Calculated properties

Mo4Se5Te3 in P3m1 was studied in BEEF-vdW, where its ΔE_f equals -0.46 eV/atom.
Within GGA-PBEsol, Mg2Cd2BeSe5 in Imm2 (remark: without LO-TO splitting) is found to have a highest-frequency Γ mode without LO–TO splitting of 477 cm-1.
Within r2SCAN+D3(BJ)-ATM, KRbZnSnTe4 in I222 (remark: doubtful) is found to have an ε_∞ (isotropic average) of 6.882 and a n_avg (long-wavelength limit, mean over directions) of 2.623.
Within r2SCAN+D3(BJ), TiGeO4 in I-4m2 is found to have an ε_∞ (isotropic average) of 4.863, a n_avg (long-wavelength limit, mean over directions) of 2.205 and a linear birefringence (e-ray index minus o-ray index) of 0.024.